Calculated properties

gaseous [ZnHMe]2 by PBE0-D3(BJ) → dipole moment 0.00 D, HOMO energy -7.46 eV, calculated HOMO-LUMO gap 5.96 eV, zero-point energy 220.9 kJ/mol, standard entropy at 298 K 380 J/(mol K), harmonic wavenumber of the strongest infrared band 1115 cm-1
an isolated pair of neutral H and Mo atoms, lowest electronic state found, positive if the Mo end is positive by scalar-relativistic r2SCAN → dipole moment (0.6 Å apart) 0.49 D, dipole moment (0.7 Å apart) 0.60 D, dipole moment (0.8 Å apart) 0.71 D, dipole moment (0.9 Å apart) 0.85 D, dipole moment (1 Å apart) 1.00 D, dipole moment (1.1 Å apart) 1.16 D
single gas-phase pair of neutral Cd and W atoms, lowest state found, a positive value means W is the positive end of the dipole by scalar-relativistic r2SCAN → dipole moment (0.4 Å apart) -0.45 D, dipole moment (0.45 Å apart) 1.62 D, dipole moment (0.5 Å apart) 2.63 D, dipole moment (0.6 Å apart) -0.96 D, dipole moment (0.7 Å apart) 3.72 D, dipole moment (0.8 Å apart) 3.36 D
gaseous Mg(NH2)2, name: diamidomagnesium by ωB97M-V without VV10//ωB97X-D3(BJ) → dipole moment 0.01 D
gaseous AlMe2Cl(PMe3) by PBE0-D3(BJ) → dipole moment 6.23 D, HOMO energy -7.00 eV, calculated HOMO-LUMO gap 6.46 eV, zero-point energy 491.2 kJ/mol, standard entropy at 298 K 503 J/(mol K), harmonic wavenumber of the strongest infrared band 690 cm-1
gaseous ZnEtBr, name: bromo(ethyl)zinc by ωB97M-V without VV10//ωB97X-D3(BJ) → dipole moment 2.59 D
gaseous SiCl3(CH2CHCH3) by ωB97X-D3(BJ) → dipole moment 1.97 D
single gas-phase pair of neutral P and Nb atoms, lowest state found, a positive value means Nb is the positive end of the dipole by scalar-relativistic r2SCAN → dipole moment (0.2 Å apart) -1.18 D, dipole moment (0.25 Å apart) -0.23 D, dipole moment (0.3 Å apart) -1.09 D, dipole moment (0.35 Å apart) -1.68 D, dipole moment (0.4 Å apart) -0.24 D, dipole moment (0.45 Å apart) 3.27 D